AlCu2In3Y6 in I4mm, #107 / PBEsol / K0 69 GPa
HfMo2Nb in Pm, #6 / PBEsol / K0 195 GPa
Cu8NiPt in P4/m, #83 / PET-OMat-S (machine-learned potential) / K0 158 GPa
Mg2PtAg in Pmmm / r2SCAN / K0 93 GPa